Task: estimate the HSE06 hybrid DFT result for carbon in an interstitial position (C_{i}) in α-As2Se3 (remark: a lower state may be missing; a charge may not be stable; this method missed its lab check).
Answer: (-/0) level relative to the valence band maximum 1.22 eV, (-/0) level's depth below the conduction band minimum 0.84 eV, (2-/-) level relative to the valence band maximum 1.43 eV and (2-/-) level's depth below the conduction band minimum 0.62 eV

Task: estimate the DD-r2SCAN result for C on N's site next to P on Si's site in β-Si3N4 (P63/m) (in its lowest form at each charge) (remark: its two charges lie on unlike sites or axes; not checked against measurements).
Answer: (0/+) level relative to the valence band maximum 1.62 eV, pressure coefficient of the (+1/0) charge transition level with respect to the valence band edge -6 meV/GPa and d[EC − ε(+1/0)]/dP 20 meV/GPa

Task: estimate the r2SCAN meta-GGA result for a-In-Ga-O (In:Ga = 3:1) containing an O_i defect (O_a–O_b peroxo species when q = 0, r(O_a–In) = 2.11, 2.13 Å, r(O_b–In) = 2.12 Å, r(O_b–Ga) = 2.14 Å) (remark: a learned potential made the glass; not checked against measurements, and a related check on crystals missed; one site in one model; includes a lasting rearrangement of the glass).
Answer: (2-/0) level relative to the valence band maximum 0.66 eV

Q: What does rev-vdW-DF2 give for Nb on Mo's site beside a vacancy of Te in free-standing monolayer 2H-MoTe2 (remark: such values missed their lab check)?
A: The (0/+) level relative to the valence band maximum is -0.22 eV, the (0/+) level's depth below the conduction band minimum is 1.33 eV, the absolute (+1/0) transition level (vacuum level = 0) is -5.30 eV, the (-/0) level relative to the valence band maximum is 0.34 eV, the (-/0) level's depth below the conduction band minimum is 0.77 eV and the absolute (0/-1) transition level (vacuum level = 0) is -4.74 eV.

Q: What does DD-RSH-CAM give for a zinc-on-tantalum substitution (Zn_{Ta}) in Aurivillius-phase SrBi2Ta2O9 (Cmc2_1, No. 36) (remark: a charge may not be stable; the carriers may be the host's own)?
A: The (2+/3+) level relative to the valence band maximum is 0.04 eV and the (2+/3+) level's depth below the conduction band minimum is 4.43 eV.

Task: estimate the r2SCAN meta-GGA result for N on O's site in amorphous InGaZnO4 of low density (5.24 g/cm³) (at an O site originally bonded to Ga at 1.82 Å, Zn at 1.90 Å, In at 2.11 Å) (remark: a learned potential made the glass; not checked against measurements, and a related check on crystals missed; one site in one model; includes a lasting rearrangement of the glass).
Answer: (-/+) level relative to the valence band maximum 0.53 eV

Q: What does DD-r2SCAN give for a vacancy of Al next to a vacancy of As in zinc-blende AlAs (F-43m) (in its lowest form at each charge) (remark: not checked against measurements)?
A: The (0/+) level relative to the valence band maximum is 0.69 eV, the pressure coefficient of the (+1/0) charge transition level with respect to the valence band edge is -18 meV/GPa and the d[EC − ε(+1/0)]/dP is 0 meV/GPa.

Q: What does HSE06 hybrid DFT give for an adatom of O on free-standing monolayer 1T-SnSe2 (remark: the defect holds the carrier little better than the perfect sheet does; the same atoms are lower as another defect; such values missed their lab check)?
A: The (0/2+) level relative to the valence band maximum is 0.11 eV, the (0/2+) level's depth below the conduction band minimum is 1.41 eV and the absolute (+2/0) transition level (vacuum level = 0) is -6.47 eV.

Task: estimate the r2SCAN meta-GGA result for one excess Bi atom in methyl-terminated silicate glass (SiCOH) having 2 methyl groups per 3 Si atoms (energetically preferred site of each cell, arithmetic mean over cells) (remark: not checked against measurements; the glass is a bond-switching model).
Answer: (+/2+) level relative to the valence band maximum 0.79 eV, (0/+) level relative to the valence band maximum 2.64 eV and (-/0) level relative to the valence band maximum 4.89 eV

Task: estimate the r2SCAN+rVV10+SOC result for platinum on the nitrogen site in freestanding monolayer h-BN (remark: such values missed their lab check).
Answer: (0/+) level relative to the valence band maximum 1.39 eV, absolute (+1/0) transition level (vacuum level = 0) -4.65 eV, (-/0) level relative to the valence band maximum 4.53 eV and absolute (0/-1) transition level (vacuum level = 0) -1.51 eV

Q: What does r2SCAN+rVV10+SOC give for an adatom of F on free-standing monolayer phosphorene (remark: such values missed their lab check)?
A: The (0/+) level relative to the valence band maximum is 0.18 eV, the (0/+) level's depth below the conduction band minimum is 0.85 eV, the absolute (+1/0) transition level (vacuum level = 0) is -5.01 eV, the (-/0) level relative to the valence band maximum is 0.95 eV, the (-/0) level's depth below the conduction band minimum is 0.08 eV and the absolute (0/-1) transition level (vacuum level = 0) is -4.25 eV.

Q: What does HSE06 hybrid DFT give for O on C's site in 4H-SiC (P63mc) (on the 2b site with 4 Si neighbours at a mean 1.88 Å) (remark: the host's gap may be too narrow)?
A: The (+/2+) level relative to the valence band maximum is 2.13 eV, the (+/2+) level's depth below the conduction band minimum is 1.01 eV, the (0/+) level relative to the valence band maximum is 2.50 eV and the (0/+) level's depth below the conduction band minimum is 0.64 eV.

Q: What does HSE06 hybrid DFT give for a nitrogen-on-fluorine substitution (N_{F}) in fluorite CaF2 (remark: a charge may not be stable; the carriers may be the host's own; the host's gap may be too narrow)?
A: The (3+/4+) level relative to the valence band maximum is 0.23 eV and the (3+/4+) level's depth below the conduction band minimum is 9.21 eV.

Task: estimate the r2SCAN meta-GGA result for the complex formed by a silicon vacancy defect and fluorine in an interstitial position (v_{Si}–F_{i}) in zincblende Si0.5Ge0.5 (F-43m, No. 216) (chemically ordered alloy, total spin moment of 0 μ_B in the +1 charge state and 1 μ_B in the 0 charge state) (remark: the same atoms are lower as another defect; this method missed its lab check).
Answer: (0/+) level relative to the valence band maximum 0.13 eV and (0/+) level's depth below the conduction band minimum 0.64 eV

Q: What does r2SCAN with HSE06 band edges give for carbon in an interstitial position (C_{i}) in α-Ga2O3 (R-3c, No. 167) (remark: a lower state may be missing; a charge may not be stable; the host's gap may be too narrow)?
A: The (-/2+) level relative to the valence band maximum is 4.03 eV, the (-/2+) level's depth below the conduction band minimum is 0.60 eV, the (2-/-) level relative to the valence band maximum is 4.59 eV and the (2-/-) level's depth below the conduction band minimum is 0.04 eV.

Task: estimate the rev-vdW-DF2 result for the Zr_Mo-V_S defect pair in a free-standing 2H-MoS2 monolayer (remark: such values missed their lab check).
Answer: (0/+) level relative to the valence band maximum -0.23 eV, (0/+) level's depth below the conduction band minimum 1.96 eV, absolute (+1/0) transition level (vacuum level = 0) -6.39 eV, (-/0) level relative to the valence band maximum 0.66 eV, (-/0) level's depth below the conduction band minimum 1.07 eV and absolute (0/-1) transition level (vacuum level = 0) -5.50 eV

Task: estimate the r2SCAN+rVV10 result for free-standing 1T-SnS2 monolayer with S at the Sn site (remark: such values missed their lab check).
Answer: (0/2+) level relative to the valence band maximum 0.03 eV, (0/2+) level's depth below the conduction band minimum 1.92 eV and absolute (+2/0) transition level (vacuum level = 0) -7.08 eV

Q: What does DD-r2SCAN give for a phosphorus-on-oxygen substitution (P_{O}) in corundum (Al2O3) (charge-state-specific ground-state geometry) (remark: not checked against measurements)?
A: The (0/+) level relative to the valence band maximum is 4.65 eV, the pressure coefficient of the (+1/0) charge transition level with respect to the valence band edge is 3 meV/GPa and the d[EC − ε(+1/0)]/dP is 48 meV/GPa.

Q: What does HSE06 hybrid DFT give for Ti on La's site in hexagonal La2O3 (P-3m1) (remark: less sure for a partly filled d or f shell; r2SCAN misplaces the host's 4f levels; the host's gap may be too narrow; this method missed its lab check)?
A: The (0/+) level relative to the valence band maximum is 4.07 eV and the (0/+) level's depth below the conduction band minimum is 1.20 eV.

Q: What does r2SCAN with HSE06 band edges give for Mg on C's site in C (Fd-3m) (remark: the host's gap may be too narrow)?
A: The (0/+) level relative to the valence band maximum is 1.48 eV, the (0/+) level's depth below the conduction band minimum is 3.82 eV, the (-/0) level relative to the valence band maximum is 2.25 eV and the (-/0) level's depth below the conduction band minimum is 3.05 eV.

Task: estimate the DD-RSH-CAM result for Zr on In's site in zinc-blende InP (F-43m) (remark: less sure for a partly filled d or f shell; this method missed its lab check).
Answer: (0/+) level relative to the valence band maximum 1.44 eV and (0/+) level's depth below the conduction band minimum 0.01 eV

Task: estimate the HSE06 hybrid DFT result for W_i (intralayer) in free-standing monolayer 2H-WTe2 (remark: such values missed their lab check).
Answer: (0/+) level relative to the valence band maximum 0.31 eV, (0/+) level's depth below the conduction band minimum 1.22 eV, absolute (+1/0) transition level (vacuum level = 0) -4.69 eV, (-/0) level relative to the valence band maximum 1.38 eV, (-/0) level's depth below the conduction band minimum 0.15 eV and absolute (0/-1) transition level (vacuum level = 0) -3.62 eV

Q: What does r2SCAN with HSE06 band edges give for aluminum in an interstitial position (Al_{i}) in alpha-quartz SiO2 (remark: a lower state may be missing; the host's gap may be too narrow; the carriers probably lie mostly on the host's atoms)?
A: The (-/+) level relative to the valence band maximum is 5.85 eV and the (-/+) level's depth below the conduction band minimum is 1.94 eV.

Q: What does HSE06 hybrid DFT give for a silicon vacancy defect (v_{Si}) in hafnon (HfSiO4) (spin state with total moment 2 μB for defect charge 0 and 1 μB for defect charge -1) (remark: the same atoms are lower as another defect)?
A: The (-/0) level relative to the valence band maximum is 2.30 eV and the (-/0) level's depth below the conduction band minimum is 4.94 eV.